First-principles data

Compound & Symmetry & Case & Theory & γ$_{surf}$ [J m-2] \\
\hline
SrAg2BiF8 & P-1 & (-122) surface, ending in SrAg2BiF8 over SrAg2BiF8 & DFT-r2SCAN & 0.45 \\
marcasite FeTe$_{2}$ & Pnnm & (100)-oriented surface, outermost layer a half layer of Fe, subsurface Te & DFT-r2SCAN & 1.18 \\